Simulation summary

## Pt2Mo-type VNi₂, (010) surface, t_film = 8.8 Å
optB86b-vdW results
remark: doubtful: it includes the strain energy of another functional's geometry
surface energy per unit area: 3.23 J/m²

## B4 MgO, (101̄0) surface, t_film = 5.7 Å
PBEsol results
surface energy per unit area: 1.34 J/m²
observed: MgO (Fm-3m): surface energy 1.2 J/m² (single crystal, solid-vapour)

## CoCu [C2/m, #12], (100) surface, t_film = 4.1 Å
MEAM (force field) results
surface energy per unit area: 1.39 J/m²

## CuGaPCl [R3m], (11-20) surface, 7.7 Å film
PBE results
surface energy per unit area: 0.38 J/m²

## LiBeAs [P4/nmm, #129], (001) surface, t_film = 6.1 Å
LDA results
surface energy per unit area: 0.41 J/m²

## ordered Sn₀.₅Si₀.₅O₂ [P4̄2₁m, #113], (001) surface, t_film = 11.9 Å
LDA results
surface energy per unit area: 2.87 J/m²

## RbMoRuAs₂ [I4̄m2, #119], (100) surface, t_film = 5.8 Å
MACE-MPA-0 (machine-learned potential) results
surface energy per unit area: 0.92 J/m²

## HfNiGe₂ [Pmn2₁, #31], (100) surface, t_film = 7.8 Å
PBE results
remark: doubtful: it includes the strain energy of another functional's geometry
surface energy per unit area: 1.15 J/m²

## wurtzite InP, (112̄0) surface, t_film = 8.3 Å
PBEsol results
surface energy per unit area: 0.62 J/m²
observed: InP (F-43m): surface energy 0.86 J/m² ((110) face, fracture surface energy)

## β-Si₃N₄ [P6₃/m, #176], (0001) surface, t_film = 5.8 Å
PBE+D3 results
surface energy per unit area: 2.85 J/m²
observed: Si3N4 (phase not stated): mean surface energy 1.8 J/m² (clean powder surface)

## ordered CdS₀.₈Te₀.₂ [R3m, #160], (112̄0) surface, t_film = 8.4 Å
MACE-MPA-0 (machine-learned potential) results
surface energy per unit area: 0.22 J/m²

## Co₂NiSi₆ [Immm, #71], (100) surface, t_film = 3.8 Å
SevenNet-l3i5 (machine-learned potential) results
surface energy per unit area: 1.55 J/m²